{"formula": "IrLa2S5", "sg": "Pbam, orthorhombic", "xc": "DFT-r2SCAN", "mean Bader atomic volume of lanthanum [Å^3]": 19.7, "mean Bader atomic volume of iridium [Å^3]": 16.5, "mean Bader atomic volume of sulfur [Å^3]": 23.1}
{"formula": "Ca2PRb2Sb", "sg": "P4mm, tetragonal", "xc": "r2SCAN+rVV10", "mean Bader atomic volume of rubidium [Å^3]": 33.6, "mean Bader atomic volume of calcium [Å^3]": 16.1, "mean Bader atomic volume of antimony [Å^3]": 63.6, "mean Bader atomic volume of phosphorus [Å^3]": 54.1}
{"formula": "YZn3", "sg": "Pnma, orthorhombic", "xc": "DFT-r2SCAN", "mean Bader atomic volume of yttrium [Å^3]": 16.1, "mean Bader atomic volume of zinc [Å^3]": 18.7}
{"formula": "Co3Cu4O12Y", "sg": "Im-3, cubic", "xc": "r2SCAN+U", "mean Bader atomic volume of yttrium [Å^3]": 11.9, "mean Bader atomic volume of copper [Å^3]": 7.1, "mean Bader atomic volume of cobalt [Å^3]": 8.6, "mean Bader atomic volume of oxygen [Å^3]": 10.3}
{"formula": "Rb3Sn2I5Cl2", "sg": "I4/mmm", "xc": "r2SCAN+rVV10", "mean Bader atomic volume of rubidium [Å^3]": 33.4, "mean Bader atomic volume of tin [Å^3]": 23.0, "mean Bader atomic volume of iodine [Å^3]": 54.1, "mean Bader atomic volume of chlorine [Å^3]": 40.6}
{"formula": "Ga3Zr2", "sg": "Fdd2, orthorhombic", "xc": "DFT-r2SCAN", "mean Bader atomic volume of zirconium [Å^3]": 16.0, "mean Bader atomic volume of gallium [Å^3]": 19.2}
{"formula": "Br16Ge5Pb3", "sg": "Cm, monoclinic", "xc": "r2SCAN+rVV10", "mean Bader atomic volume of lead [Å^3]": 25.3, "mean Bader atomic volume of germanium [Å^3]": 18.7, "mean Bader atomic volume of bromine [Å^3]": 38.1}
{"formula": "Ru6SbTi5", "sg": "Immm, orthorhombic", "xc": "DFT-r2SCAN", "mean Bader atomic volume of titanium [Å^3]": 9.2, "mean Bader atomic volume of ruthenium [Å^3]": 18.9, "mean Bader atomic volume of antimony [Å^3]": 16.9}
{"formula": "BiFrSe2", "sg": "R-3m, rhombohedral", "xc": "r2SCAN+rVV10", "mean Bader atomic volume of francium [Å^3]": 41.1, "mean Bader atomic volume of bismuth [Å^3]": 24.4, "mean Bader atomic volume of selenium [Å^3]": 35.9}
{"formula": "Cr2S9V4", "sg": "C2/c, monoclinic", "xc": "DFT-r2SCAN", "mean Bader atomic volume of chromium [Å^3]": 9.7, "mean Bader atomic volume of vanadium [Å^3]": 9.6, "mean Bader atomic volume of sulfur [Å^3]": 22.3}
{"formula": "I6InRu", "sg": "C2, monoclinic", "xc": "r2SCAN+rVV10", "mean Bader atomic volume of indium [Å^3]": 17.8, "mean Bader atomic volume of ruthenium [Å^3]": 16.5, "mean Bader atomic volume of iodine [Å^3]": 42.5}
{"formula": "Hf2Pd9Zr", "sg": "P4/mmm, tetragonal", "xc": "DFT-r2SCAN", "mean Bader atomic volume of hafnium [Å^3]": 12.4, "mean Bader atomic volume of zirconium [Å^3]": 12.4, "mean Bader atomic volume of palladium [Å^3]": 17.0}